Simulation summary

Cu3Zn2S5 in R3m, (0001) surface / r2SCAN / surface energy: 0.4 J/m²
CF4 in I-43m, (100) surface / r2SCAN+rVV10 / surface energy: 0.1 J/m²
Sr₂LaAlO₅ in P2₁/c, (011) surface / r2SCAN / surface energy: 1.0 J/m²
V₇Fe₉Sb₈ in F-43m, (100) surface / r2SCAN / surface energy: 1.5 J/m²
ScSbO₄ in P2₁/c, (010) surface / r2SCAN / surface energy: 1.4 J/m²
Sn₄O₇F in Imm2, (011) surface / r2SCAN / surface energy: 0.7 J/m²
Sc₂Ru₃In in P-3m1, (10-11) surface / r2SCAN / surface energy: 1.9 J/m²
NdNiAl₄Ge₂ in R-3m, (10-17) surface, nonmagnetic calculation / r2SCAN / surface energy: 1.2 J/m²
FeNiPt in P3₁12, (2-1-11) surface / r2SCAN / surface energy: 1.9 J/m²
Sb2As2Te5S in R3m, (11-20) surface / r2SCAN+rVV10 / surface energy: 0.4 J/m²
tetragonal ZrOS in P4/nmm, (001) surface / r2SCAN / surface energy: 0.5 J/m²
Fe₂NiPt in P4/mmm, (212) surface / r2SCAN / surface energy: 2.3 J/m²
VWMo in P3m1, (01-11) surface / r2SCAN / surface energy: 3.2 J/m²
Hf3TiNi2 in Fd-3m, (100) surface, no spin / r2SCAN / surface energy: 2.1 J/m²
PtGeSe in P2₁3, (100) surface / r2SCAN+rVV10 / surface energy: 1.3 J/m²
LiPtRhO4 in Imma, (011) surface / r2SCAN / surface energy: 1.5 J/m²
MoAs2Te2 in P63/mmc, (10-14) surface / r2SCAN+rVV10 (remark: may be polar) / surface energy: 0.8 J/m²
ordered Ga₀.₂₅Al₀.₇₅As in R3m, (11-26) surface / r2SCAN / surface energy: 1.0 J/m²
Zn₅In₁₈AlO₅N₁₉ in Pm, (001) surface / r2SCAN+rVV10 / surface energy: 1.4 J/m²
PbV₄O₁₂ in Pbcn, (001) surface / r2SCAN (remark: perhaps lowered by a distortion) / surface energy: 0.2 J/m²
KTaSb₂O₆ in Pmm2, (001) surface / r2SCAN / surface energy: 0.5 J/m²
ScHf2N3 in I4/mmm, (001) surface / r2SCAN / surface energy: 1.6 J/m²
ScMnRh₂ in P4/mmm, (101) surface / r2SCAN / surface energy: 2.0 J/m²
Zn4Si10O23F2 in P1, (20-1) surface / r2SCAN (remark: perhaps lowered by a distortion) / surface energy: 1.1 J/m²